Simulation summary

Task: estimate the DFT-r2SCAN result for V5Si3 [I4/mcm].
Answer: net magnetization 0.0 μ_B/atom

Task: estimate the r2SCAN+rVV10 result for Im3̄m Nb (110) on top of P6/mmm TaB₂ (101̄1).
Answer: ideal work of separation (W_sep) 4.12 J/m^2, shortest interatomic distance across the interface 2.22 Å and contact potential difference Φ(film) − Φ(substrate) 0.206 eV

Q: What does r2SCAN+rVV10 give for P4̄2₁c Pd₄Se (001) on top of I4₁/a CaWO₄ (001)?
A: The shortest interatomic distance across the interface is 2.16 Å and the interface dipole (ID) is 0.605 eV.

Task: estimate the DFT-r2SCAN result for hexagonal ErScIn [P6₃/mmc, No. 194].
Answer: modulus of rigidity (G) 41 GPa and Young's modulus 102 GPa

Q: What does r2SCAN+rVV10 give for P4̄2₁m BaSe₃ (100) on top of P4mm BaTiO₃ (110)?
A: The ideal work of separation (W_sep) is 0.985 J/m^2, the shortest interatomic distance across the interface is 2.61 Å and the interface dipole (ID) is 0.855 eV.

Task: estimate the r2SCAN+rVV10 result for F-43m YPtSb(110) on Fm-3m CaF2(110).
Answer: ideal work of separation (W_sep) 0.910 J/m^2, shortest interatomic distance across the interface 2.20 Å and interface dipole (ID) 1.43 eV

Task: estimate the r2SCAN+rVV10 with HSE06 band edges result for P6₃mc GaN (0001)A/Fd3̄m Si (111), coincidence cell 4.
Answer: valence band offset Ev(film) − Ev(substrate) -1.04 eV and conduction band offset Ec(film) − Ec(substrate) 1.05 eV
When the interface of GaN with Si is measured, the valence band offset is 1.8 eV (in size) and the conduction band offset is 0.5 eV (in size).

Q: What does r2SCAN+rVV10 with HSE06 band edges give for Pm3̄m VTc (110) deposited on Pca2₁ HfO₂ (110) (remark: this method failed a lab check: a barrier's change between two metals on one substrate)?
A: The φBn is 2.26 eV and the φBp is 3.78 eV.

Task: estimate the r2SCAN+rVV10 with HSE06 band edges result for R3̄m NaHoS₂ (0001)/P3̄m1 MgBr₂ (0001) (remark: 4f levels left out).
Answer: valence band offset Ev(film) − Ev(substrate) 4.30 eV and conduction band offset Ec(film) − Ec(substrate) 1.95 eV

Task: estimate the r2SCAN+rVV10 result for Fd3̄m Si (111) on top of F4̄3m BP (111)B, coincidence cell 2.
Answer: ideal work of separation (W_sep) 2.45 J/m^2, shortest interatomic distance across the interface 1.98 Å and interface dipole (ID) -0.0860 eV

Task: estimate the r2SCAN+rVV10 with HSE06 band edges result for a vertical HfSe₃/HfNCl heterostructure of monolayers (remark: this method failed a lab check: barrier for holes).
Answer: valence band offset Ev(bottom layer) − Ev(top layer) -1.80 eV

Q: What does r2SCAN+rVV10 give for P63mc CdSe(10-10) on Fm-3m Mg2Sn(111)?
A: The ideal work of separation (W_sep) is 0.689 J/m^2, the shortest interatomic distance across the interface is 2.56 Å and the interface dipole (ID) is 1.51 eV.

Q: What does r2SCAN+rVV10 give for Fm3̄m Pd (111) on top of P6₃/mmc Na₃P (0001)?
A: The shortest interatomic distance across the interface is 2.49 Å and the interface dipole (ID) is 3.54 eV.

Q: What does r2SCAN+rVV10 give for Pm3̄m BaNbO₃ (111) on top of P6₃/mmc Ti (0001)?
A: The ideal work of separation (W_sep) is 2.91 J/m^2, the shortest interatomic distance across the interface is 2.07 Å and the contact potential difference Φ(film) − Φ(substrate) is -0.626 eV.

Q: What does DFT-r2SCAN give for wurtzite-derived CdGeN₂?
A: The effective hole mass mh* along the direction of largest mass is 3.78 m_e, the energy separation between the highest and second-highest valence bands at the VBM k-point is 0.00 eV, the minimum splitting between the top two valence bands near the VBM is 0.00 eV and the absolute VBM offset between spin channels is 0.00 eV.

Q: What does r2SCAN+rVV10 give for Fm-3m TiN(100) on P212121 BaGeO3(001)?
A: The shortest interatomic distance across the interface is 2.20 Å and the interface dipole (ID) is 1.63 eV.